{"compound": "reaction MoO2(acac)2* + O* → MoO2(CH3C(O)CHC(CH2)O)(acac)* + OH* on Mo(111)", "system": "acac: acetylacetonate", "method": "optB88-vdW//rev-vdW-DF2", "remark": "the same calculation in rev-vdW-DF2 missed its lab check", "transition-state energy relative to the separately adsorbed reactants [eV]": 0.75}
{"compound": "reaction Ru(PhEt)* + O* → Ru* + cyclo[C(CH2CH3)CH(O)CHCHCHCH]* on Ru(10-15)", "system": "PhEt: ethylbenzene", "method": "optB88-vdW//rev-vdW-DF2", "remark": "the same calculation in rev-vdW-DF2 missed its lab check; the barrier may be too low, as DFT didn't follow the whole path; a much lower path may exist; only an estimate, as no saddle converged", "transition-state energy relative to the separately adsorbed reactants [eV]": 2.88}
{"compound": "BH3* + Cl* → BH2* + HCl* on Ir(111)", "method": "r2SCAN+rVV10//rev-vdW-DF2", "remark": "the same calculation in rev-vdW-DF2 missed its lab check; only an estimate, as no saddle converged; the top lies below the separated reactants or products", "transition-state energy relative to the separately adsorbed reactants [eV]": 1.32}
{"compound": "reaction H2* + Cl* → HCl* + H* on Rh(111) precovered with 6.0 I per nm²", "system": "1.01 nm² cell", "method": "RPBE//rev-vdW-DF2", "remark": "DFT didn't follow the whole path", "transition-state energy relative to the separately adsorbed reactants [eV]": 0.99, "reverse activation energy relative to the separately adsorbed products [eV]": 1.00}